[r²SCAN+U] monoclinic SrV(AsO4)2 (space group C2/m, monoclinic), (001) surface, top layer half a plane of Sr, then O, from the bulk band edges: electron affinity χ = 3.1 eV
[DFT-r2SCAN] AlN, Co migration by the interstitial mechanism, wurtzite, charge +1, unpaired electrons: 2 (remark: this method missed its lab check): activation energy for migration in the (0 0 1) plane = 1.55 eV
[DFT-HSE06] orthorhombic strontium magnesium bismuth antimonide Sr2MgBiSb (space group Cmc21, orthorhombic), magnesium vacancy (V_Mg) (remark: further charges may be stable): E(−/2−) - E_VBM = 0.10 eV, E_CBM - E(−/2−) = 1.08 eV
[r²SCAN+rVV10] orthorhombic C12H8CdN10S2 (space group Aea2, orthorhombic): vertical distance between the top and bottom atoms of a layer = 10.82 Å, interlayer d-spacing of the bulk = 9.38 Å, d_min (interlayer, atom to atom) = 2.56 Å
[r²SCAN with HSE06 band edges] tetragonal Zn2SnSiAs4 (space group I-4, tetragonal), hydrogen in an interstitial position (H_i), under the most favorable growth conditions for the defect: midgap formation energy = 1.73 eV
[DFT-r2SCAN] tetragonal scandium iron zinc carbide Sc2FeZnC (space group P4/mmm, tetragonal), (001) surface, top layer FeZn, then Sc2C: work function φ = 4.2 eV
[r²SCAN+rVV10] SrSbSe2F (space group P4/nmm), (111) surface, ending in half a plane of F over SbSe: F surface-atom displacement along the outward normal, referenced to the slab center = -0.21 Å
[DFT-r2SCAN] hexagonal Sr2Pt3In4 intermetallic (space group P-62m, hexagonal), (11-20) surface, top layer half a plane of In, then 2 Sr and, on the other side, top layer half a plane of In, then Sr2In: γ_avg = 0.95 J/m^2, mean surface stress (fxx + fyy)/2 (tension positive) = 0.7 N/m